Within DFT (r2SCAN), perovskite calcium titanium trioxide (Pnma) (-1% biaxial strain in the (001) plane) is found to have an electron band mass of 0.79 m0.

GeSiO₄ (Pmn2₁) (+1.6% biaxial strain in the (001) plane) was studied in DFT-PBE, where its electron band mass equals 0.34 m0.

CoNiCuAl₃ (Pm) was studied in DFT-PBEsol, where its density of electronic states g(E) within roughly 0.4 eV on either side of the Fermi level equals 0.428 states/eV per atom, its spin polarization near EF equals -4.72 % and its maximum local spin moment equals 0.374 μ_B.

A 2D form of SnO (tin(II) oxide) was studied in DFT-PBEsol (remark: without LO-TO splitting), where its top zone-centre optical mode equals 525 cm-1.